Crystal & Symmetry & System & Functional & Density of states within about 0.2 eV of the Fermi level [states/eV per atom] \\
\hline
ordered W₀.₅Mo₀.₅Si₂ & Cmmm, no. 65 & (0 1 0)-oriented surface, 11.7 Å film & DFT (LDA) & 0.428 \\